Pt on Ta's site in amorphous Ir45Ta55, mean over sites
functional: DFT-r2SCAN
remark: not checked against measurements; a learned potential made the glass; only 2 sites gave a value
substitutional formation energy referenced to bulk Pt and bulk Ta: -0.46 eV

NbAl$_3$ (I4/mmm), Mo$_{\mathrm{Nb}}$ center
functional: PBEsol on r2SCAN geometries
remark: not checked against measurements
dissolution energy of Mo with elemental bulk Mo and Nb as reference states: 0.47 eV

WSi2 (I4/mmm), dissolved Nb, rich limits set by the pure elements or spontaneous vacancies, ignoring other compounds
functional: DFT-r2SCAN
remark: this method missed its lab check; may not be converged with the cell's size; this route is in doubt
equilibrium activation energy for diffusion by the W vacancy mechanism, relative to its most stable site (W-rich limit): 10.32 eV
Si-rich equilibrium activation enthalpy of diffusion via V_W, with its most stable site as the zero of energy: 9.39 eV

reaction Al(CH3CH(CH2)CH3)F2* → Al(CH3CH(CH2)CH3)F* + F* on Al-terminated D023-ZrAl3(110)
functional: rev-vdW-DF2
Al-F bond length in the transition state (breaking bond): 3.23 Å
ν$_{imag}$ of the transition state (magnitude, slab frozen): 83 1/cm
net atomic Bader charges summed over the adsorbate in the transition state: -1.45 e
zero-point energy contribution to the forward activation barrier: -0.01 eV

HF-mediated In–As bond scission in the InAs model cluster In(OH)$_2$(H$_2$O)-AsH$_2$ in water, explicit solvation by 2 further H2O, 1 mol dm⁻³ etchant, mechanism in which the metal first coordinates the new ligand
functional: ωB97M-V/SMD//B3LYP-D4
remark: this method missed its lab check; includes the metal's uptake of water; the metal may hold too few waters
electronic energy ΔE of the prereaction complex referenced to the free reactants: -86.5 kJ mol⁻¹
electronic energy of TS1 (In–F bond formation) relative to the isolated reactants: -66.1 kJ mol⁻¹
first-intermediate electronic energy (after the metal binds a new group other than water, before bond cleavage) referenced to the reactants at infinite separation: -98.3 kJ mol⁻¹
second-step (2 H transfers) transition-state electronic energy relative to the reactants at infinite separation: 15.7 kJ mol⁻¹
relative electronic energy of intermediate 2 with the bond uncleaved and a new ligand other than water at the metal center (separated reactants = 0): -35.1 kJ mol⁻¹
third-step (In–As bond scission) transition-state electronic energy relative to the reactants at infinite separation: -28.3 kJ mol⁻¹

amorphous GeO2, one N2 molecule, at one cell's lowest site, centred 3.41 Å from the nearest atom of the undisturbed glass, closest contact N to O 3.13 Å
functional: r2SCAN+rVV10
remark: not checked against measurements; a learned potential made the glass
energy of solution from the gas phase (negative if energetically favourable): -0.29 eV
E$_{sol}$(with ZPE) − E$_{sol}$(without ZPE): 0.02 eV

F on O's site in amorphous In-Ga-Zn oxide (In:Ga:Zn = 2:3:1), at an O site originally bonded to Ga at 1.91 Å, Zn at 1.95 Å, Zn at 1.98 Å, In at 2.20 Å, Fermi level at the conduction band minimum, against ½F2 and ½O2
functional: DFT-r2SCAN
remark: a learned potential made the glass; not checked against measurements; one site in one model; a lower form of another sort isn't counted
defect formation energy E^f[X^q] for q = +1: -0.53 eV

NiSi (Pnma), Br bound to the Ni vacancy, Br with 5 Ni and 3 Si neighbors, one Si leaving its site to form the antisite Si_Ni, incl. vacancy formation, μ_Br from Br$_2$(g), μ_Ni from pure Ni
functional: PBEsol on rescaled r2SCAN geometries
remark: not checked against measurements
solution energy without ZPE correction: 5.21 eV
solution energy with zero-point vibrational energy (ZPVE) evaluated at the r2SCAN level: 5.23 eV

solution-phase reaction C$_2$H$_6$O$_2$ + [Hf(OH)$_6$]²⁻ → H$_2$O + [Hf(C$_2$H$_5$O$_2$)(OH)$_5$]²⁻ (solvent: water), ligand, in any protonation state: ethylene glycol
functional: r2SCAN-D4/SMD//B3LYP-D4 with 12 explicit outer waters
remark: not checked against measurements, and ωB97M-V/SMD's mean absolute error on binding constants is 2.5 log units; a structure keeps a stray imaginary mode
decadic logarithm of K$_{eq}$ at 25 °C: 1.7

clean m-HfO$_2$($\bar{1}$11), surface Hf atom (bonded to 6 O, and to O of the adsorbate; 1.1 Å below the adsorbate-free surface's top heavy atom) beside reacted SOCl2 (split into ClOS (on Hf and O) and Cl (on Hf)), adsorption density 0.76 nm⁻²
functional: r2SCAN on r2SCAN+rVV10 geometries
remark: other products may be lower
Q$_{Bader}$ of Hf (ground state): 2.66 e
Q$_{Bader}$ of Hf (final state, incl. core-hole charge): 2.80 e

bixbyite In2O3 (Ia-3), Ge on In's site next to Mg on In's site, charge +1, spin 1/2, on the In site with 6 O at a mean 2.18 Å and the In site with 6 O at a mean 2.19 Å, about C1 symmetry, nucleus: O with 1 Mg at 2.12 Å and 2 In at 2.29 to 2.32 Å, with the most spin
functional: PBEsol on HSE06 geometries
remark: a lower, rearranged state exists
¹⁷O Fermi contact term: -27.1 MHz
A$_{dip}$(¹⁷O) (A∥ = A$_{iso}$ + 2A_dip): -80.8 MHz
¹⁷O quadrupole coupling constant: -8.54 MHz
atomic spin population (Voronoi partitioning): 0.552 electrons

B$_2$H$_6$ on θ-TaN(0001) with a full NH layer in place of the next N layer, 1.12 intact molecules per nm²
functional: r2SCAN+rVV10
remark: not checked against measurements; an idealized termination
E$_{ads}$ (negative for stable adsorption): -0.31 eV

quartz (SiO$_2$) (P3$_2$21), Mg$_{\mathrm{Si}}$-Na$_{\mathrm{i}}$ pair, charge-state-specific ground-state geometry
functional: DFT-HSE06
remark: the supercell may bias an open shell's anisotropy; depends on the cell's size; it may have changed its form; not checked against measurements
ε(0/-1) − E$_{VBM}$ at -2% biaxial (001) strain: 2.172 eV

dissociation of adsorbed CCHCH$_2$CHCCHCO into adsorbed CCHCH$_2$CHCCHC and O on Pt(111)
functional: optB88-vdW//rev-vdW-DF2
remark: not checked against measurements
ΔE$_{rxn}$ (species adsorbed separately): 1.26 eV

S at the (10-13)[1-210] symmetric tilt grain boundary in hcp Ru, substituting for Ru, 4.5 solute atoms per nm²
functional: LAK + Landauer transport
remark: the same calculation in r2SCAN missed its lab check on pure metals' clean boundaries; may not be converged
ΔRA relative to the clean boundary: 0.271 fΩ m²
ASR (area-specific resistance): 0.589 fΩ m²
average probability of electron reflection: 51.0 %
Landauer conductance per unit area: 0.8653 ×10¹⁵ S/m²

gas-phase reaction AlH(CH$_3$)$_2$ + H$_2$ → AlH$_2$(CH$_3$) + CH$_4$
functional: ωB97X-D3(BJ)
entropy change of the reaction at 298 K and 1 bar: 8.8 J/(mol K)
zero-point vibrational energy contribution to the heat of reaction: 14.7 kJ mol⁻¹